| Compound | Case | Method | Mean N–Zn distance (defect N to 2 Zn neighbours) [angstrom] | Mean F–Zn distance (defect F to 3 Zn neighbours) [angstrom] |
|---|---|---|---|---|
| wurtzite ZnO | N(O)–F(O) pair, Cs-symmetric defect, net charge +1 | HSE06 at r2SCAN's lattice | 1.924 | 2.148 |